First-principles data

aminated monoclinic HfO2(001), with 3.8 bridging NH2 and 3.8 bridging OH per nm², surface O atom (bonded to H and 2 Hf, and to Hf of the adsorbate; donating an H bond to O; 0.9 Å below the adsorbate-free surface's top heavy atom) beside the adsorbed product of the step N-H* + HfCl4 → N-HfCl3* + HCl, coverage 0.95 per nm² / PBEsol ΔSCF on r2SCAN+rVV10 geometries (remark: its lab check passed, but had no case like this; the surface is metastable, as it has a lower form; the product may have lower forms) / O 1s XPS peak position on a binding-energy scale zeroed at the adsorbate-free surface's vacuum level and calibrated with one measured line: 536.36 eV / ΔE_B(O 1s) relative to the substrate line: 1.55 eV